DFT results

| compound | space group | theory | volume [Å³/atom] |
|---|---|---|---|
| Fe₃CoPd₂ | P4/mmm | r2SCAN | 13.0 |